Simulation summary

[r2SCAN+rVV10] La4AsPSe2 (P2/m): mean atomic volume = 28.3 Å³/atom